First-principles data

- monoclinic Cd2Mn3O8 (No. 12): HSE06 theoretical lowest direct bandgap 3.04 eV